DFT results

Crystal & Symmetry & Case & Method & Remark & Result \\
\hline
amorphous SiO2 with 4.1 OH/nm² & - & reaction (O)2HfCl2* + H2O → (O)2HfCl(OH)* + HCl (co-reactant's ligand exchange; following O-H* + HfCl4 → O-HfCl3* + HCl and then O-H* + O-HfCl3* → (O)2HfCl2* + HCl; the grafted Hf is bonded to two O and one OH of the surface), 1.45 nm² slab cell & r²SCAN+rVV10 & not checked against measurements; one patch of a glass that a learned potential made & adsorption energy before reaction (negative if bound) -1.14 eV; E(separated products) − E(separated reactants) 0.35 eV; reaction energy ΔE, separated reactants → separated products, at the most favorable site found 0.26 eV; reaction energy from separated reactants to adsorbed products, before desorption -0.25 eV; desorption energy of the gas-phase product 0.60 eV \\
AlN (wurtzite), B content 4.17% of cation sites & - & (0001) film, biaxial strain ε = +2%, one quasi-random cation arrangement in an Al46B2N48 cell & r²SCAN+rVV10 & not checked against measurements & clamped static relative permittivity perpendicular to the c axis 8.46; κ33 (static, fixed strain) 9.68 \\
low-density amorphous structure of InGaZnO4 at 4.75 grams per cubic centimetre & - & O atom (neighbours Ga at 1.84 Å (which has 3 O), In at 2.14 Å (5 O), In at 2.17 Å (5 O); 2.83 Å from the defect) at interstitial H (charge -1; as H on metal; nearest metals Ga at 1.6 Å, Zn at 2.1 Å, Ga at 3.2 Å, Zn at 3.4 Å and In at 3.7 Å) & LAK on r²SCAN geometries & such values missed their lab check; a learned potential made the glass; usually not the lowest form at this charge; the sign means little, as η is near 1 & electric quadrupole coupling constant C_Q of the O-17 nucleus 3.83 MHz; quadrupolar asymmetry 0.90 \\
gas-phase dissociative electron attachment e⁻ + ScMe2 → ScMe⁻ + CH3 & - & - & r²SCAN-D4//ωB97X-D3(BJ) & not checked against measurements & thermochemical reaction threshold ΔE(0 K) 1.96 eV \\
Ru(10-10) with one Ru atom 0.7 Å below the surface replaced by Ag & - & - & BEEF-vdW on rescaled rev-vdW-DF2 geometries & the same calculation in rev-vdW-DF2 missed its lab check on pure metals & E_sub (Ag replacing Ru, solid Ag and Ru as references) 0.83 eV; energy of segregation from the corresponding site 4.6 Å deep to this site (negative if favorable) -0.98 eV \\
an adlayer of AlCl on Al/Ir-terminated IrAl(110) & - & 1.02 nm² cell & rev-vdW-DF2 & not checked against measurements; the surface itself rearranges & coverage-averaged adsorption energy at 9.8/nm², per adsorbate, negative when stable -2.70 eV \\
adsorbed H2O + adsorbed Cl → adsorbed HCl + adsorbed OH on Al-terminated RuAl(100) & - & - & harmonic transition-state theory on optB88-vdW//rev-vdW-DF2 & the same calculation in rev-vdW-DF2 missed its lab check on barriers; a lower minimum lies just before the saddle & log10 of the forward rate coefficient in s⁻¹ per surface site at 200 °C, for unit coverages of the reactants 4.5; log10 of the forward rate coefficient in s⁻¹ per surface site at 300 °C, for unit coverages of the reactants 6.0; log10 of the forward rate coefficient in s⁻¹ per surface site at 400 °C, for unit coverages of the reactants 7.1 \\
4H-SiC & - & nearest-neighbor P_Si–V_Si pair, 4H polytype, charge -1, spin 1, on the hexagonal site of Si and the quasi-cubic site of Si, about Cs symmetry, nucleus: Si with 4 C at 1.83 to 1.90 Å, 1.83 Å from the atom with the most spin, mean of 2 alike & hybrid DFT (HSE06) & - & ∫(ρ↑ − ρ↓) dV over the atom's Voronoi cell 0.005 electrons; s-orbital spin population in the atom's PAW sphere -0.003 electrons; l = 1 component of the spin population in the atom's PAW sphere -0.006 electrons; Nd↑ − Nd↓ in the atom's PAW sphere 0.009 electrons \\
amorphous HfO2 with 6.7 OH/nm² & - & bis(cyclopentadienyl)dimethylhafnium adsorbed on a full inhibitor layer of aniline (bound by aniline + OH* → C6H6N* + H2O; 4.2 per nm²), lateral cell area: 1.19 nm² & transition-state theory on r²SCAN+rVV10 & not checked against measurements; one patch of a glass that a learned potential made; with estimated vibrations & Ea(molecular desorption, 250 °C) in the Arrhenius rate law 0.56 eV; log10 of the desorption prefactor of the molecularly adsorbed species in s⁻¹ at 250 °C 17.8; log10 of the first-order rate constant for molecular desorption in s⁻¹ at 150 °C 11.1; log10 of the first-order rate constant for molecular desorption in s⁻¹ at 250 °C 12.4 \\
AlH2Cl* dissociation to AlHCl* + H* at the (111) surface of iridium & - & - & optB88-vdW//rev-vdW-DF2 & the same calculation in rev-vdW-DF2 missed its lab check; a bond is so stretched that an adsorbate may be little more than its pieces & ETS − EIS, with the adsorbed reactant as initial state 0.17 eV \\
bare TiN(100) against amorphous HfO2 terminated by 6.7 OH per nm² & - & initial uptake of tetrakis(dimethylamido)hafnium after the inhibitor acetylacetone (enol) (100 Pa; a full layer wherever it stays), 10 Pa precursor partial pressure & transition-state theory on r²SCAN+rVV10 (no better than guessing on published processes) & this method missed its lab check on sticking probabilities; first steps on ideal surfaces, not a film's selectivity; one patch of a glass that a learned potential made; the limits are for a further step that takes 1 s or no time; this approach missed its lab check on selectivity; uptake on HfO2 may be too low; uptake on TiN(100) may be too low & lower limit of the base-10 logarithm of the rate of uptake on TiN(100) relative to that on HfO2 at 150 °C -32.1; lower limit of the base-10 logarithm of the rate of uptake on TiN(100) relative to that on HfO2 at 250 °C -26.2; lower limit of the base-10 logarithm of the rate of uptake on TiN(100) relative to that on HfO2 at 350 °C -22.1; upper limit of the base-10 logarithm of the uptake rate on TiN(100) relative to HfO2 at 150 °C -25.3; upper limit of the base-10 logarithm of the uptake rate on TiN(100) relative to HfO2 at 250 °C -17.9; upper limit of the base-10 logarithm of the uptake rate on TiN(100) relative to HfO2 at 350 °C -13.3 \\
gaseous SeO2Br & - & name: bromodioxoselenium & ωB97M-V//ωB97X-D3(BJ) & not checked against measurements; spin-contaminated & IP_vert 10.97 eV \\
orthorhombic TiSi2 & Fddd & off-center S on the Ti site, axes labelled so that c > b > a & DFT (PBEsol) & not checked against measurements & ΔEf relative to the most stable S site (Ti-rich limit set by E_f = 0 for a native defect) 5.65 eV; ΔEf relative to the most stable S site (Si-rich limit set by E_f = 0 for a native defect) 0.36 eV; formation energy relative to the most stable S site, at the midpoint of the chemical potential range 3.00 eV \\
amorphous InGaZnO_x (In/Ga/Zn molar ratio 4/2/3) & - & Ga atom (with a share of the trapped electrons; neighbours O at 1.84, 1.90 and 2.01 Å; nearest metal Zn at 2.54 Å; 1.53 Å from the defect) at an O vacancy (charge 0; the missing O was bonded to 1 In, 1 Ga and 1 Zn; nearest metals Ga at 1.5 Å, Zn at 1.6 Å, In at 2.1 Å, In at 3.2 Å and In at 3.4 Å) & HSE06 on r²SCAN geometries & such values missed their lab check; a learned potential made the glass & nuclear quadrupole coupling constant C_Q of ⁷¹Ga -26.3 MHz; quadrupolar asymmetry 0.77 \\
Si3N4 (amorphous, 4.3 NH2 + 4.3 NH per nm²) & - & O atom (bonded to O, and to N of the surface) of intact adsorbed O3, surface concentration Γ = 0.86 nm⁻² & r²SCAN ΔSCF on r²SCAN+rVV10 geometries & not checked against measurements; one small patch, and a learned potential made the glass; the surface is metastable, as it has a lower form; at best metastable, as a reacted form is lower; less sure, as electrons probably drifted into a level that the hole pulls down & O 1s core-level shift with respect to O bound to another O in gaseous O3 -4.45 eV; final-state contribution ΔE_final to the O 1s BE shift from O bonded to a neighboring O in gaseous O3 -3.12 eV \\
Si-terminated (112) slab of tetragonal WSi2 with F substituted at one Si site 2.5 Å below the surface & - & - & BEEF-vdW on rescaled rev-vdW-DF2 geometries & the same calculation in rev-vdW-DF2 missed its lab check on pure metals; metastable, as the impurity lies over 1 eV lower away from the site & E_f(F_Si) vs. HF(g) − 0.5 H2(g) and solid Si 3.44 eV; energy of segregation from the corresponding site 4.4 Å deep to this site (negative if favorable) -0.10 eV \\
Al$_{3}$Ta & I4/mmm & chlorine on the aluminum site, 2b sublattice of Al, Strukturbericht D0_22 & LAK + defect scattering theory & not checked against measurements; only the initial slope, as a whole at.% may add far less; spin-orbit coupling would change it & Δρ0,avg/c in the dilute limit 145 μΩ cm per at.% \\
the gas-phase reaction Al(CH3)3 + HOSiH2OSiH2OH → Al(OSiH2OSiH2OH)(CH3)2 + CH4 & - & second reactant: a molecular model of a pair of neighbouring silanols; surface modeled: silica & ωB97X-D3(BJ) & - & H-O Mayer bond order (longer reacting bond in the second reactant) 0.93 \\
SiCl2SiCl3 adsorbed on Si-terminated CoSi2(111) precovered with 2.0 Co(Cp) per nm² & - & simulation cell of 1.49 nm² in the surface plane & rev-vdW-DF2 & - & total net Bader charge summed over the adsorbate atoms -0.45 e; work function change upon adsorption, ΔΦ 0.87 eV; highest harmonic vibrational frequency of the adsorbate 533 cm-1 \\
an isolated pair of neutral Mo and Pd atoms & - & lowest electronic state found, relative to the separate atoms & scalar-relativistic MP2 & not checked against measurements & interaction energy at a separation of 1.6 Å 8.679 eV \\
bare (110) face of molybdenum & - & MoOCl4 adsorbed on a full inhibitor layer of aniline (bound by aniline → C6H6N* + ½ H2; 2.6 per nm²), lateral cell area: 1.54 nm² & rev-vdW-DF2//r²SCAN+rVV10 & not checked against measurements; the adsorbed precursor is ionized, so this holds only at about one per cell & adsorption energy of the intact molecule, negative when bound -2.23 eV \\
reaction Rh(acac)(CO)2* + H* → Rh(CO)2* + Hacac* on Rh(211) & - & Hacac: acetylacetone (enol), acac: acetylacetonate & RPBE//rev-vdW-DF2 & this method puts whole depositions too far uphill & energy of reaction with all species adsorbed separately -0.16 eV \\
bare (110) face of tungsten & - & reaction [C5H14NSi]* + Hf(OiPr)4 → OiPr* + [C5H14NSi]Hf(OiPr)3* (Hf(OiPr)4 = tetraisopropoxohafnium) at a full inhibitor layer of (dimethylamino)trimethylsilane (bound by SiMe3(NMe2) → SiC5H14N* + ½ H2; 2.0 per nm²), lateral cell area: 1.48 nm² & rev-vdW-DF2//r²SCAN+rVV10 & not checked against measurements & transition-state energy relative to the separated reactants 1.84 eV; reaction barrier from the adsorbed state 2.56 eV; reaction energy to the adsorbed products, relative to the separated reactants 0.38 eV \\
hydroxylated wurtzite ZnO(0001), with 5.6 bridging OH per nm² & - & surface O atom (bonded to H and Zn, and to Hf of the adsorbate; donating an H bond to O; 0.6 Å above the adsorbate-free surface's top heavy atom) beside the adsorbed product of the step O-H* + HfCl4 → O-HfCl3* + HCl, coverage 0.92 per nm² & r²SCAN ΔSCF on r²SCAN+rVV10 geometries & its lab check passed, but had no case like this; the slab has an unscreened polarization field; the product may have lower forms & final-state contribution to the O 1s core-level shift relative to the substrate peak 0.75 eV \\
Si & Fd-3m & Sn on Si's site at the 90° Shockley partial, Burgers vector 1/6⟨112⟩, line along ⟨110⟩, glide plane (111), core structure: glide set, with the double-period reconstruction, one defect per 15.4 Å of line & dielectric-dependent r²SCAN hybrid on r²SCAN geometries & the same calculation in r2SCAN missed its lab check & binding energy to the dislocation in charge state 0 (positive = attractive) 0.51 eV \\
the gas-phase oxidative addition Ru(tmm)(CO)2 + NH3 → RuH(NH2)(tmm)(CO)2 & - & tmm: trimethylenemethane & transition-state theory with Eckart tunneling on PBE0-D3(BJ)//ωB97X-D3(BJ) & the same calculation in ωB97M-V missed its lab check on rates; may be far slower at low pressure; the pair may be trapped as a complex & log₁₀ of the rate coefficient in cm³ molecule⁻¹ s⁻¹ at 100 °C in the high-pressure limit -26.8; log₁₀ of the rate coefficient in cm³ molecule⁻¹ s⁻¹ at 200 °C in the high-pressure limit -24.0; log₁₀ of the rate coefficient in cm³ molecule⁻¹ s⁻¹ at 300 °C in the high-pressure limit -22.1; log₁₀ of the rate coefficient in cm³ molecule⁻¹ s⁻¹ at 400 °C in the high-pressure limit -20.8 \\
gaseous Ti(NEtMe) & - & name: (ethylmethylamido)titanium & CCSD(T)//ωB97X-D3(BJ) & not checked against measurements; a ground state's spin is unsure & IP_vert 5.96 eV; adiabatic ionization potential with rearrangement of the cation 5.61 eV; EA_v 0.73 eV; adiabatic electron affinity 0.85 eV \\
gas-phase dissociative electron attachment e⁻ + Sn(vinyl)3 → Sn(vinyl)2⁻ + C2H3 & - & - & PBE0-D3(BJ)//ωB97X-D3(BJ) & not checked against measurements & thermochemical reaction threshold ΔE(0 K) 0.75 eV \\
bare NiSi(010), in the setting Pnma, whose b is the shortest axis & - & RuO4 adsorbed, 1.13 nm² cell & optB88-vdW//r²SCAN+rVV10 & not checked against measurements; the adsorbed molecule has a nearly broken bond; the slab has a lower form & adsorption energy of the intact molecule, negative when bound -6.86 eV \\
SiO2 on Si(001) (model 4) & - & Si dangling bond (backed by three Si, a model of the Pb1 centre) near the interface, 0.8 Å into the Si from interface 2 & hybrid DFT (HSE06) & one site in one model; shallow levels aren't counted & stable charge state at the Si VBM 0.00 e; stable charge state with the Fermi level at the conduction band minimum of Si -1 e \\
rutile GeO2 & P42/mnm & Mg_i, lowest-energy state along the hop path & DFT (PBEsol) & not checked against measurements & lowest eigenvalue of the elastic dipole tensor in charge state +2, with the Fermi level at the VBM (positive for lattice expansion) 7.2 eV; middle eigenvalue of the elastic dipole tensor, charge state +2, EF at the valence band maximum (positive for lattice expansion) 18.2 eV; elastic dipole tensor, max. principal value (q = +2, EF at VBM, > 0 for expansion) 29.7 eV \\
wurtzite-type Al0.67Sc0.33N(0001) capacitor with Ti-terminated TiN(111) electrodes at zero bias & - & 8 cation planes thick, ordered alloy with zigzag chains of the rarer cation, rock-salt TiN strained to fit the film, abrupt single-domain model, with 2/3 N added for each outermost cation at its top interface, at the bottom electrode & LDA on r²SCAN+rVV10 geometries & the same calculation in r2SCAN+rVV10 missed its lab check; the electrode is strained by up to 5.6%; an electrode reconstructed; includes any change in the interface's bonding & electron barrier with polarization pointing away from the electrode minus that with it pointing toward the electrode -0.92 eV \\